{"formula": "Zr3S", "sg": "Cmcm", "case": "chlorine atom occupying a sulfur lattice site (Cl_S), 1 in 6", "xc": "DFT (LDA)", "density of states within about 0.4 eV of the Fermi energy [states/eV per atom]": 0.759}
{"formula": "VRh2Ga(100) slab", "sg": "I4/mmm", "case": "5.9 Å film", "xc": "DFT (r2SCAN)", "work function [eV]": 4.49}
{"formula": "Ti3WAl2C2", "sg": "P3m1", "case": "molybdenum atom occupying a titanium lattice site (Mo_Ti) (site 2 of 3), 1 in 12", "xc": "MACE-MPA-0 (machine-learned potential)", "ΔE_sub [eV]": 0.86}
{"formula": "Rb2Sb2Al2O7(10-10) slab", "sg": "P-3m1", "case": "14.8 Å film", "xc": "HSEsol", "conduction band minimum below the vacuum level [eV]": 3.92}
{"formula": "Sr3MnSnO7", "sg": "I4mm", "xc": "DFT (r2SCAN)", "remark": "not the ground state", "a [Å]": 3.945, "lattice constant c [Å]": 20.35, "D_calc [g/cm3]": 5.751, "mean NN distance [Å]": 2.098, "mean separation ⟨d⟩ between manganese and its 6 closest neighbors [Å]": 1.942}
{"formula": "TaO2I", "sg": "Cmcm", "case": "sheet, 1 layer", "xc": "TASK", "hole conductivity effective mass (directional harmonic mean) [m0]": 0.661}
{"formula": "Mn3Cr4Fe3CoSi5", "sg": "R3m", "xc": "MACE-MPA-0 (machine-learned potential)", "bulk elastic modulus [GPa]": 173}
{"formula": "Zr3Ga3Al(100) slab", "sg": "C2/m", "case": "9.7 Å film", "xc": "DFT (r2SCAN)", "mean NN distance [Å]": 2.660, "distance between the top and bottom atomic planes of the slab [Å]": 9.410, "shortest interatomic distance [Å]": 2.489}